Q: What does PBEsol (partly with r2SCAN force constants) + T-matrix give for substitutional Y on the Si site (Y<sub>Si</sub>) in 3C-SiC (space group F-43m, cubic) (charge state +1, 2 unpaired electrons) (remark: not checked against measurements; the defect's scattering is probably a little low; a charged defect's resonance can depend on the cell's size; leaves out scattering by the defect's spin or reorientation; from a small supercell, whose images affect the defect strongly)?
A: The minimum resonant phonon-scattering frequency, sharp or broad, from the phase shifts δ(ω) is 2.6 THz.

Task: estimate the B2GP-PLYP-D3(BJ)//ωB97X-D3(BJ) result for gaseous Cu(nacnac)(C2H4) (name: (N,N'-dimethyl-2,4-pentanediiminato)(ethylene)copper) (remark: not checked against measurements; spin-contaminated).
Answer: vertical IP 6.78 eV and adiabatic ionization energy 6.68 eV

Task: estimate the LAK result for Si on Ti's site in a stack of amorphous HfO2 between TiN(001) electrodes (in the electrode's outer plane at interface 1, at a site bonded to 5 N + 1 O, 8.6×10¹³ per cm²) (remark: one site in one model; not checked against measurements).
Answer: E^f (electrode Fermi level, μ_Si from Si, μ_Ti from hcp Ti) 3.93 eV

Q: What does harmonic transition-state theory on rev-vdW-DF2 give for the breakup of surface-bound Ta(CH<sub>3</sub>)NCl<sub>2</sub> into surface-bound Ta(CH<sub>3</sub>)Cl<sub>2</sub> and N fragments on (10-11)-oriented, N-terminated epsilon-phase TaN (remark: this method missed its lab check on barriers; the saddle has no imaginary mode on a rigid slab)?
A: The log10(k<sub>f</sub>/s⁻¹) at 200 °C is -0.4, the log10(k<sub>f</sub>/s⁻¹) at 300 °C is 1.7, the log10(k<sub>f</sub>/s⁻¹) at 400 °C is 3.2 and the log₁₀(k_−1/s⁻¹), reverse step, per site with θ = 1 for each reacting adsorbate, T = 300 °C is 8.4.

Task: estimate the HSE06 ΔSCF result for a Si atom (bonded to 1 O at 1.87 Å and 3 Si at 2.34 to 2.38 Å; 2.5 Å from the defect's centre; 0.8 Å into the Si0.75Ge0.25 from the interface) at interstitial H (charge +1; 1.2 Å into the amorphous SiO2 from the interface) in a stack of SiO<sub>2</sub>/Si<sub>0.75</sub>Ge<sub>0.25</sub>(110) strained to Si (remark: atoms' shifts narrowly missed their lab check; one small model of the interface; the frozen core made Si's shifts 12% too large in test molecules).
Answer: Si 2p chemical shift relative to the same atom in the absence of the defect 0.84 eV

Task: estimate the r2SCAN+rVV10 result for the reaction BH2* + H* → BH* + H2(g) (elimination from an adsorbed fragment; the group's H leaves with the other site's H) at neighbouring atoms of two dimers in one row (Si-BH2 and Si-H) on H-terminated Si(001)-(2×1) except at the reaction site (lateral cell area of 2.36 nm²).
Answer: ZPE correction to the reaction energy, with separated products as the final state -0.17 eV

Q: What does HSE06 give for B on Al's site next to B on Al's site in wurtzite AlN (space group P63mc) (charge -1, spin 1/2, about C1 symmetry, nucleus: Al with 4 N at 1.89 to 1.92 Å, 3.1 Å from the atom with the most spin) (remark: this charge is never the stable one; the isotropic part lacks core polarization)?
A: The smallest-magnitude principal component of A(²⁷Al) is 22.7 MHz, the intermediate-magnitude principal value of the ²⁷Al hyperfine tensor is 23.3 MHz and the ²⁷Al principal hyperfine constant A<sub>ii</sub> (largest in magnitude) is 27.8 MHz.

Task: estimate the LDA result for Mn replacing Al at the Σ = 11 (113)[1-10] symmetrical tilt grain boundary in Cu3Au-type Al<sub>3</sub>Sc (solute coverage of 1.81 nm⁻²).
Answer: moment on the Mn solute atom 2.97 Bohr magnetons

Task: estimate the r2SCAN+rVV10 result for wurtzite AlN co-doped with Zn (16.7% of cation sites) and Zr (16.7% of cation sites) ((0001) layer under equibiaxial strain of +1%, one Al<sub>32</sub>Zn<sub>8</sub>Zr<sub>8</sub>N<sub>48</sub> special quasi-random cell, domain-wall-free polarity inversion through the h-BN-like layered structure).
Answer: mean anion displacement relative to the cations 1.084 angstrom and path-averaged Z* per anion -3.00 e

Task: estimate the HSE06 result for a complex of a vacant Si site and substitutional Ti on the Hf site (Va<sub>Si</sub>–Ti<sub>Hf</sub>) in HfSiO<sub>4</sub> (space group I4<sub>1</sub>/amd, tetragonal) (charge -3, spin 1/2, about Cs symmetry, nucleus: Ti with 6 O at 1.75 to 2.39 Å, part of the defect, 3.73 Å from the atom with the most spin) (remark: not checked against measurements).
Answer: e²qQ/h of ⁴⁷Ti -22.8 MHz and asymmetry of the EFG tensor 0.50

Q: What does HISS give for H interstitial near Si<sub>3</sub>N<sub>4</sub> on both polar faces of GaN (4.9 Å inside GaN from interface 2, where its N face (000-1) meets Si<sub>3</sub>N<sub>4</sub>, charge +1 geometry bonded to 1 N, charge -1 geometry bonded to 3 Ga) (remark: one site in one model; the same calculation in HSE06 missed its lab check)?
A: The energy of the +1/-1 transition level relative to the valence-band edge of GaN is 3.73 eV.

Q: What does r2SCAN+rVV10 give for free-standing TiO<sub>2</sub>(001) (α-PbO<sub>2</sub>-type parent phase, Pbcn, No. 60, thickness of 6 cation layers) (4.5 × 5.5 × 4.9 Å cell setting, 2×1 lateral supercell, uptake of 5 H<sub>2</sub>O per 50 Å² of each surface) (remark: not checked against measurements)?
A: The cation sublattice layer spacing L1–L2 (L1 at the surface, both faces averaged) is 2.446 angstrom, the cation sublattice layer spacing L2–L3 (L1 at the surface, both faces averaged) is 2.450 angstrom and the cation sublattice layer spacing L3–L4 (L1 at the surface, both faces averaged) is 2.436 angstrom.

Q: What does LAK on r2SCAN geometries give for an O atom (neighbours Zn at 1.87 Å (which has 4 O), Zn at 1.88 Å (4 O), Zn at 1.93 Å (4 O); 2.94 Å from the defect) at an O vacancy (charge 0; the missing O was bonded to 2 In and 1 Zn; nearest metals In at 2.0 Å, In at 2.1 Å, Zn at 2.6 Å, Zn at 2.8 Å and Zn at 3.4 Å) in amorphous indium-zinc oxide (1:3 In:Zn) (remark: such values missed their lab check; a learned potential made the glass; it may ionize in a larger cell)?
A: The oxygen-17 quadrupolar coupling C_Q is 3.27 MHz and the asymmetry η<sub>Q</sub> of the quadrupole coupling tensor is 0.81.

Q: What does r2SCAN molecular dynamics give for the recoil ejection of H from the surface of reconstructed a-SiO<sub>2</sub> surface with free OH groups, further modified with 2.8 HCl per nm² (kick along the outward normal to the H atom and not to its ligands, which has 1 H-Cl bond to the surface or its ligands and lies 0.90 Å below the highest atom, 1.45 nm² cell at 0 K) (remark: not checked against measurements; a learned potential made the glass)?
A: The estimated outward translational energy of the desorbed H atom after a recoil of 4.935 eV is 0.09 eV and the estimated outward translational energy of the desorbed H atom after a recoil of 6.825 eV is 2.08 eV.

Q: What does r2SCAN give for an O atom (bonded to 2 Ga and 1 Zn; 3.16 Å from the defect) at an O vacancy holding one H (charge +1; as H on metal; the missing O was bonded to 2 Ga and 1 Zn; nearest metals Ga at 1.8 Å, Zn at 2.0 Å, Ga at 3.1 Å, Ga at 3.5 Å and Zn at 3.6 Å) in amorphous gallium-zinc oxide (1:1 Ga:Zn) (remark: not checked against measurements; a learned potential made the glass; without the cell's charged background, about 0.2 eV higher per unit of positive charge; with the core hole its sign may differ)?
A: The ΔE<sub>B</sub>(O 1s, initial state) with respect to the pristine-film O average is 0.18 eV and the initial-state O 1s core-level binding energy shift relative to the same atom in the defect-free structure is -0.01 eV.

Q: What does r2SCAN + harmonic transition-state theory give for a Si dangling bond bonded to three C atoms near the interface between nitrided SiO<sub>2</sub> and the polar faces of 4H-SiC (0.7 Å into the 4H-SiC from interface 1, the Si face, (0001), of 4H-SiC against nitrided SiO2, total charge +1, reaction: Si-H → bare Si + H on a nearby anion) (remark: one path at one site in one model; only H's modes are counted; no tunnelling; the same calculation in HSE06 missed its lab check)?
A: The k<sub>H</sub>/k<sub>D</sub> for the reverse reaction at 125 °C is 5.0 and the k<sub>H</sub>/k<sub>D</sub> for the reverse reaction at 400 °C is 2.6.

Q: What does r2SCAN give for Mn substituting for Ga at the Ga-core Lomer edge dislocation in GaAs (space group F-43m, cubic) (Burgers vector 1/2⟨110⟩, line along ⟨110⟩, glide plane (001), core structure: 5/7 ring, one defect per 16.0 Å of line) (remark: the crystal between the cell's cores is strongly sheared)?
A: The distance between Mn and its closest neighboring atom at the core, charge -1 is 2.57 angstrom, the Löwdin charge on Mn at the dislocation core in charge state -1 is 1.09 e, the Hirshfeld μ(Mn), core site, charge state -1 is 4.49 Bohr magnetons, the distance r from the core center, most stable site, charge state -1 is 4.2 angstrom and the excess Voronoi volume of its most stable site in the clean dislocation core, for charge state -1 is 11.0 %.

Task: estimate the PBEsol ΔSCF on r2SCAN+rVV10 geometries result for a surface Co atom (bonded to 9 Co, and to S of the adsorbate; 0.1 Å above the adsorbate-free surface's top heavy atom; one of 3 alike) beside reacted COS (split into CO (on Co) and S (on Co)) on Co(0001) (clean surface) (adsorbed at an areal density of 1.19/nm²) (remark: its lab check passed, but had no case like this; its calibration, in a metal, may not carry over; other products may be lower; about the mean of a spin-split line).
Answer: Co 2p3/2 core-level binding energy relative to E<sub>F</sub> (calibrated against one experimental peak) 778.25 eV

Task: estimate the PBEsol on r2SCAN geometries result for Cr on Ti's site at the coherent twin boundary through the cations on (111) in TiN (space group Fm-3m) (remark: not checked against measurements; this method finds another magnetic state).
Answer: E<sub>seg</sub> at the site nearest the fault plane, negative for binding 0.431 eV

Q: What does BEEF-vdW on rescaled rev-vdW-DF2 geometries give for Nb in place of one Al atom in the top plane of the Al/Co-terminated CoAl(110) surface (remark: the same calculation in rev-vdW-DF2 missed its lab check on pure metals)?
A: The E<sub>sub</sub> (Nb replacing Al, solid Nb and Al as references) is 0.69 eV and the segregation energy ΔE<sub>seg</sub> referenced to a like site 4.1 Å beneath the surface (negative values favour this site) is -0.30 eV.

Task: estimate the RPBE result for BaTiO<sub>3</sub> (space group P4mm, tetragonal) (tetragonal perovskite, shear loading on (010) toward [101] with all other stresses fully relaxed) (remark: in r2SCAN the structure is unstable, or nearly so, even before it's strained; the structure may change to another form before the highest stress).
Answer: shear component of the Cauchy stress at an imposed shear strain of 9.6% 3.90 GPa, shear component of the Cauchy stress at an imposed shear strain of 10.5% 3.98 GPa, shear component of the Cauchy stress at an imposed shear strain of 11.4% 4.13 GPa, shear component of the Cauchy stress at an imposed shear strain of 12.2% 4.31 GPa, shear component of the Cauchy stress at an imposed shear strain of 13.1% 4.50 GPa and shear component of the Cauchy stress at an imposed shear strain of 14% 4.71 GPa

Q: What does r2SCAN on r2SCAN+rVV10 geometries give for the reaction As-As + H2 → As-H + H-As of one molecule with one As-As bond in a-As<sub>2</sub>Se<sub>3</sub> (at one 2.51 Å bond picked for a low transition state and as typical, with the attacked As bonded to 1 Se and 2 As, and the leaving As to 2 Se and 1 As at angles of 89° and 107° to the bond) (remark: not checked against measurements; a learned potential made the glass)?
A: The initial-state energy (molecule next to the bond) referenced to the free gas and the bare glass is 0.19 eV.

Q: What does r2SCAN give for substitutional Zr on the Sc site (Zr<sub>Sc</sub>) in bixbyite Sc<sub>2</sub>O<sub>3</sub> (Sc site, CN = 6 (O), d<sub>avg</sub> = 2.12 Å, M = 1 μB (q = 0), 0 μB (q = -1)) (remark: one charge is never the lowest (negative U); such values missed their lab check)?
A: The ΔE<sub>rel</sub> at q = 0, initial geometry q = -1 is 0.93 eV, the Huang-Rhys parameter for charge state 0, from the relaxed geometry of charge state -1 is 20, the ħΩ (charge 0, 0/-1 configuration coordinate) is 38 meV, the ħΩ (charge -1, 0/-1 configuration coordinate) is 37 meV and the emission linewidth at 0 K for hole capture by the -1 charge state is 0.54 eV.

Task: estimate the rev-vdW-DF2 result for the reaction Ni(CH2CHCH2)(Cp)* → Ni(Cp)* + CH2CHCH2* on Al-terminated Ni2Al3(10-11) (remark: this method missed its lab check).
Answer: forward activation barrier from the adsorbed reactant 0.29 eV and transition-state energy referenced to the vapour-phase reactant -0.87 eV